Q: What does r²SCAN give for the neutral point defect F_i in Rb2NaInF6 in Fm-3m (30-atom supercell)?
A: The net spin magnetisation per cell is 1 μ_B and the maximum site-projected spin moment is 0.478 μ_B.